DFT results

When Nb2O5Ta (No. 2) is calculated with r²SCAN, the volumetric mass density is 7.18 g/cm³, the energy above the lowest-energy combination of other phases is 7 meV/atom and the cohesive energy per atom is 7.10 eV/atom.
When Al3V2O8 (P21) is calculated with the RPA on the volume (on r2SCAN's orbitals), the RPA equilibrium volume is 9.23 Å³ per atom.
We ran r2SCAN+rVV10 on O7Zr3 (No. 12) and found that its theoretical band gap is 3.03 eV.
When Tb4Fe2Ni2C4H (P42/mmc) is calculated with r²SCAN (remark: 4f moments left out), the magnetic moment is 0.08 μ_B/atom.